Calculated properties

Ta3NbO10 (Pm), at 20 GPa by GGA-PBEsol => hole eff. mass (directional harmonic avg.) 1.808 m_0